With r²SCAN, we obtain for Al₅W(11-20) surface [P6₃22] an E_vac − EF of 4.25 eV.